Task: estimate the r²SCAN result for oxygen vacancy (V_O) close to the interface between amorphous Al2O3 and amorphous SiO2 (d_int = 1.2 Å (in a-Al2O3, from interface #1)) (remark: one site in one model; a metastable level in HSE06; includes a wider rearrangement of the stack; the same calculation in HSE06 missed its lab check).
Answer: ε(+1/0) − E_VBM, a-Al2O3 2.78 eV